Computed values

the reaction Ni(cyclo[CCHCHCHCH])(CH2CHCH2)* → Ni(CH2CHCH2)* + cyclo[CCHCHCHCH]* on Si-terminated NiSi2(111) by harmonic transition-state theory on rev-vdW-DF2 (remark: this method missed its lab check on barriers; the barrier may be far too high, as the path may not begin at the reactant's lowest pose) -> log10 of the forward rate coefficient in s⁻¹ at 200 °C 8.6, log10 of the forward rate coefficient in s⁻¹ at 300 °C 9.6, log10 of the forward rate coefficient in s⁻¹ at 400 °C 10.3, log10 of the backward rate constant in site⁻¹ s⁻¹ at 300 °C and unit coverages 4.0